First-principles data

the aqueous cleavage of the In-N bond of In(OH)2(H2O)-NHIn(OH)2(H2O) (a cluster model of InN) by HF with H3O⁺ (3 further explicit waters, etchant at 1 mol/L, its parts already together, a path on which the metal first binds the new group) was studied in r2SCAN-D4/SMD//B3LYP-D4 (remark: this method missed its lab check; includes the metal's uptake of water; the metal may hold too few waters; forms with a further bridge, which can be much lower, were left out), where its Gibbs free energy of the reactant complex relative to the separated reactants at 25 °C equals -115.4 kJ/mol, its ΔG of TS1 for In-F bond formation at 25 °C with respect to the separate reactants equals -93.9 kJ/mol, its Gibbs free energy of the intermediate (bond intact, new non-water ligand on the metal) relative to the separated reactants at 25 °C equals -129.1 kJ/mol, its free energy of the second transition state (In–N bond breaking and hydrogen transfer) with respect to the isolated reactants at 25 °C equals -62.9 kJ/mol and its ΔG of the product complex vs. separated reactants (25 °C) equals -116.0 kJ/mol.
Within ωB97M-V/SMD//B3LYP-D4, the aqueous oxidation of the Si-C bond of Si(OH)3-CH3 (a cluster model of a low-k organosilicate) by H2O2 with F⁻ (+3 explicit H2O, [preassociated etchant] = 1 M, stepwise oxidation) (remark: this method missed its lab check) is found to have a Gibbs free energy of the reactant complex relative to the separated reactants at 25 °C of 7.0 kJ/mol, an activation free energy ΔG‡ from the isolated reactants to TS1 at 25 °C (H transfer with formation of the Si-O bond) of 72.1 kJ/mol, a ΔG(separated reactants → intermediate adduct) at 25 °C of 62.3 kJ/mol and a ΔG of the product complex vs. separated reactants (25 °C) of -323.8 kJ/mol.
aqueous-phase scission of the gallium–nitrogen bond in Ga(OH)2(H2O)-NHGa(OH)2(H2O) (a molecular model for GaN) by HCl (route starting with metal binding of the new group, in 1 M pre-associated etchant with 3 extra explicit solvent waters) was studied in LC-ωPBE-D3(BJ)/SMD//B3LYP-D4 (remark: this method missed its lab check; includes the metal's uptake of water; the metal may hold too few waters; forms with a further bridge, which can be much lower, were left out), where its Gibbs free energy of the reactant complex relative to the separated reactants at 25 °C equals -20.5 kJ/mol, its Gibbs free energy of the intermediate (bond intact, new non-water ligand on the metal) relative to the separated reactants at 25 °C equals -54.9 kJ/mol, its G(TS2) − G(separated reactants) for the Ga–N bond-breaking step at 25 °C equals 7.4 kJ/mol and its ΔG of the product complex vs. separated reactants (25 °C) equals -62.1 kJ/mol.
the aqueous cleavage of the Si-H bond of Si(OSiH3)2(SiH3)-H (a cluster model of silicon's native oxide) by water (3 further explicit waters, in pure water, associative path) was studied in LC-ωPBE-D3(BJ)/SMD//B3LYP-D4 (remark: this method missed its lab check), where its Gibbs free energy of the reactant complex relative to the separated reactants at 25 °C equals 29.0 kJ/mol, its free energy of TS1 with respect to the isolated reactants at 25 °C (Si–O formation with 2 H transfers) equals 84.1 kJ/mol, its ΔG(separated reactants → intermediate adduct) at 25 °C equals 75.2 kJ/mol, its TS2 free energy referenced to the infinitely separated reactants (Si–H bond rupture and 2-fold H transfer, 25 °C) equals 95.3 kJ/mol and its ΔG of the product complex vs. separated reactants (25 °C) equals -74.9 kJ/mol.
the aqueous cleavage of the Si-O bond of Si(OH)2-O in the ring Si(OH)2O(SiH2O)4 (a cluster model of SiO2) by water (in neat water with 3 additional explicit waters, associative route) was studied in r2SCAN-D4/SMD//B3LYP-D4 (remark: this method missed its lab check), where its Gibbs free energy of the reactant complex relative to the separated reactants at 25 °C equals 1.5 kJ/mol, its ΔG of TS1 for Si-O bond formation at 25 °C with respect to the separate reactants equals 48.3 kJ/mol, its G(first intermediate, adduct) − G(separated reactants) at 25 °C equals 44.7 kJ/mol, its relative free energy at 25 °C of the adduct formed as the second intermediate, with the sum of the isolated reactants set to zero equals 69.3 kJ/mol, its Gibbs free energy of the third intermediate (adduct) relative to the separated reactants at 25 °C equals 67.7 kJ/mol and its ΔG of the product complex vs. separated reactants (25 °C) equals 15.1 kJ/mol.
Within PBE0-D3(BJ)/SMD//B3LYP-D4, the aqueous cleavage of the Si-Si bond of Si(SiH3)2(OH)-SiH3 (a cluster model of silicon) by H2F3⁻ (3 further explicit waters, etchant at 1 mol/L, associative path) (remark: this method missed its lab check) is found to have a Gibbs free energy of the reactant complex relative to the separated reactants at 25 °C of 14.5 kJ/mol, a free energy of TS1 with respect to the isolated reactants at 25 °C (Si–F formation with 2 H transfers) of 61.3 kJ/mol, a G(first intermediate, adduct) − G(separated reactants) at 25 °C of 51.2 kJ/mol, a free energy of the second transition state (Si–Si bond breaking with hydrogen transfer) with respect to the isolated reactants at 25 °C of 83.3 kJ/mol, a relative Gibbs energy ΔG of INT2 (bond cleaved, incoming group bound to the central atom, 25 °C, separated reactants as zero) of 72.7 kJ/mol and a ΔG of the product complex vs. separated reactants (25 °C) of -51.9 kJ/mol.
the aqueous cleavage of the Ga-P bond of Ga(OH)2(H2O)-PH2 (a cluster model of GaP) by HF (no further explicit waters, etchant at 1 mol/L, a path on which the metal first binds the new group) was studied in ωB97M-V/SMD//B3LYP-D4 (remark: this method missed its lab check; includes the metal's uptake of water; the metal may hold too few waters), where its Gibbs free energy of the reactant complex relative to the separated reactants at 25 °C equals -11.8 kJ/mol, its activation free energy ΔG‡ from the isolated reactants to TS1 at 25 °C (H transfer with formation of the Ga-F bond) equals 18.0 kJ/mol, its Gibbs free energy at 25 °C of intermediate Int1 (after the metal binds a new ligand other than water, before bond cleavage) referenced to the infinitely separated reactants equals -39.0 kJ/mol, its G(TS2, 2 H transfers) − G(separated reactants) at 25 °C equals 41.9 kJ/mol, its G(INT2) − G(separated reactants) at 25 °C (bond intact, new non-aqua ligand on the metal) equals -21.8 kJ/mol and its free energy at 25 °C of the third activated complex (cleavage of the Ga-P bond) with the separated reactants taken as zero equals 2.5 kJ/mol.
Within ωB97M-V/C-PCM//B3LYP-D4, the aqueous-phase reaction of HF and CH3COOH with the silicon cluster model SiH2(SiH3)-SiH3 that breaks the Si–Si bond (associative mechanism, 3 additional explicit waters, preformed etchant complex at 1 mol/L) (remark: this method missed its lab check) is found to have a Gibbs free energy of the reactant complex relative to the separated reactants at 25 °C of 51.5 kJ/mol, a ΔG(separated reactants → intermediate adduct) at 25 °C of 100.3 kJ/mol, a free energy of the second transition state (Si–Si bond breaking with hydrogen transfer) with respect to the isolated reactants at 25 °C of 113.1 kJ/mol and a ΔG of the product complex vs. separated reactants (25 °C) of -50.3 kJ/mol.